r2SCAN+rVV10 run on Sr5Ti4O13 in the Ruddlesden-Popper structure with potassium on strontium sites and tantalum on titanium sites (1 K and 1 Ta in 2 formula units), most stable configuration found, fully relaxed cell, C2 symmetry (remark: not checked against measurements) finished: proportion of the valence band edge derived from oxygen states = 0.98, CBM Ti fraction = 0.95
r2SCAN+rVV10 run on CaTiO3 in the perovskite structure with 1 Ba and 1 Zr substituting for Ca and Ti, respectively, per 8 f.u., single quasirandom supercell with P1 symmetry at zero stress (remark: not checked against measurements) finished: proportion of the valence band edge derived from oxygen states = 0.98, CBM Ti fraction = 0.90, CBM O fraction = 0.07